Q: What does DFT-PBEsol give for Pt3NiGe2Si2 (space group #6) ((100) in-plane biaxial strain of +1%)?
A: The longest distance from Si to its first shell of neighbours is 2.821 Å and the strain normal to the (100) plane is -0.955 %.

Task: estimate the DFT-PBEsol result for Co2Ni2GeSi3 (space group #6) (uniaxial strain ε = +1% along [001]).
Answer: longest distance from Si to its first shell of neighbours 2.663 Å and mean transverse strain -0.372 %

Task: estimate the DFT-PBE result for Pt2Ni2GeSi3 (space group Pm) (-1% biaxial strain in the (010) plane).
Answer: longest distance from Si to its first shell of neighbours 2.725 Å and strain normal to the (010) plane 1.181 %

Q: What does DFT-PBE give for TaWSi4 (space group #12) ((010) in-plane biaxial strain of +1.2%)?
A: The longest distance from Si to its first shell of neighbours is 2.716 Å and the strain normal to the (010) plane is -0.927 %.

Q: What does DFT-PBEsol give for ScInSi2O7 (space group C2) (+1% biaxial strain in the (010) plane)?
A: The longest distance from Si to its first shell of neighbours is 1.650 Å and the strain normal to the (010) plane is -1.091 %.

Task: estimate the DFT-PBE result for Pd3Ni5Si8 (space group #8) (uniaxial strain ε = +3% along [001]).
Answer: longest distance from Si to its first shell of neighbours 2.764 Å and mean transverse strain -1.180 %

Q: What does DFT (r2SCAN) give for SnSi5C4Ge2 (space group #8) ((010) in-plane biaxial strain of +1.5%)?
A: The longest distance from Si to its first shell of neighbours is 2.292 Å and the strain normal to the (010) plane is -0.863 %.

Task: estimate the DFT-PBE result for C54 titanium disilicide ((001) in-plane biaxial strain of +1.5%).
Answer: longest distance from Si to its first shell of neighbours 2.843 Å and strain normal to the (001) plane -0.362 %

Task: estimate the DFT-PBE result for B27 titanium monosilicide (uniaxial strain ε = -1% along [100]).
Answer: longest distance from Si to its first shell of neighbours 2.755 Å and mean transverse strain 0.268 %

Task: estimate the DFT-PBEsol result for TiHf2NbSi4 (space group #47).
Answer: longest distance from Si to its first shell of neighbours 3.014 Å

Task: estimate the DFT-PBE result for HfNiSi2 (space group #51) (under an applied pressure of 6 GPa).
Answer: longest distance from Si to its first shell of neighbours 2.732 Å and change in volume -4.067 %

Q: What does DFT-PBE give for ordered Sn0.5Si0.5O2 (space group #5) ((010) in-plane biaxial strain of +2.4%)?
A: The longest distance from Si to its first shell of neighbours is 1.637 Å and the strain normal to the (010) plane is -1.199 %.

Q: What does DFT-PBE give for YRe2SiC (space group #63) ((001) in-plane biaxial strain of -1%)?
A: The longest distance from Si to its first shell of neighbours is 2.490 Å and the strain normal to the (001) plane is 0.979 %.

Q: What does DFT (r2SCAN) give for Nb2Ti6Si7Ge (space group #47) (under an applied pressure of 6 GPa)?
A: The longest distance from Si to its first shell of neighbours is 2.906 Å and the change in volume is -4.362 %.

Q: What does DFT (LDA) give for titanium orthosilicate (TiSiO4) (space group #65) ((001) in-plane biaxial strain of -3%)?
A: The longest distance from Si to its first shell of neighbours is 1.804 Å and the strain normal to the (001) plane is 2.024 %.

Q: What does DFT-PBEsol give for Co2PtSi6 (space group #71) ((100) in-plane biaxial strain of -2.25%)?
A: The longest distance from Si to its first shell of neighbours is 2.953 Å and the strain normal to the (100) plane is 2.221 %.